DFT results

| Formula | Symmetry | Functional | Remark | Bulk modulus divided by modulus of rigidity | Longitudinal speed of sound [km/s] | Transverse sound velocity [km/s] | Average sound velocity [km/s] | Debye temperature (ΘD) [K] | κL,min [W/mK] |
|---|---|---|---|---|---|---|---|---|---|
| La-Ni-Al compound La2NiAl7 | I41md | r2SCAN meta-GGA | metallic, and in good metals electrons carry most of the heat | 1.54 | 5.92 | 3.49 | 3.87 | 423 | 0.97 |